Simulation summary

Task: estimate the DFT-r2SCAN result for Sr₂MgPd₃Zn₄ [P4̄m2, no. 115].
Answer: nearest neighbours (Pd–Zn) 2.57 Å, nearest neighbours (Mg–Zn) 2.67 Å and nearest neighbours (Sr–Pd) 3.25 Å

Task: estimate the r2SCAN+rVV10 result for C₁₄H₁₃BrN₂O₂S [P1̄, no. 2].
Answer: nearest neighbours (H–N) 1.03 Å, nearest neighbours (C–H) 1.08 Å, nearest neighbours (C–N) 1.28 Å, nearest neighbours (C–C) 1.38 Å, nearest neighbours (O–S) 1.43 Å and nearest neighbours (C–Br) 1.90 Å

Q: What does DFT-r2SCAN give for Ta₁₄Al [P4₂/mnm, no. 136]?
A: The nearest neighbours (Ta–Ta) is 2.61 Å and the nearest neighbours (Ta–Al) is 2.72 Å.

Task: estimate the DFT-r2SCAN result for LaYAgZn [P4mm, no. 99].
Answer: nearest neighbours (Y–Zn) 3.07 Å, nearest neighbours (Y–Ag) 3.09 Å and nearest neighbours (La–Zn) 3.26 Å

Task: estimate the DFT-r2SCAN result for MgZrNiZn [F4̄3m, no. 216].
Answer: nearest neighbours (Mg–Ni) 2.75 Å, nearest neighbours (Mg–Zn) 2.75 Å and nearest neighbours (Zr–Ni) 2.75 Å

Task: estimate the DFT-r2SCAN result for SrAl2 [P4/nmm].
Answer: nearest neighbours (Al–Al) 2.75 Å and nearest neighbours (Sr–Al) 3.31 Å

Q: What does r2SCAN+U+rVV10 give for CsNa₂WBr₈ [P1̄, no. 2]?
A: The nearest neighbours (W–Br) is 2.44 Å, the nearest neighbours (Na–Br) is 2.74 Å and the nearest neighbours (Cs–Br) is 3.65 Å.

Task: estimate the r2SCAN+rVV10 result for LiMgBrCl₂ [P2₁/m, no. 11].
Answer: nearest neighbours (Li–Cl) 2.39 Å, nearest neighbours (Mg–Cl) 2.45 Å and nearest neighbours (Li–Br) 2.66 Å